Computed values

glassy InGaZnO<sub>4</sub>, Ga atom (bonded to 4 O; 3.91 Å from the defect) at an O vacancy holding one H (charge -1; as H on metal; the missing O was bonded to 1 In, 2 Ga and 1 Zn; nearest metals Ga at 2.0 Å, Zn at 2.0 Å, Ga at 2.2 Å, In at 2.4 Å and Zn at 3.3 Å) by HSE06 on r²SCAN geometries (remark: such values missed their lab check; a learned potential made the glass; it may ionize in a larger cell; metals trap two of the electrons, and in HSE06 such forms are almost never as stable as charge +1) -> quadrupole coupling C_Q of ⁷¹Ga 19.8 MHz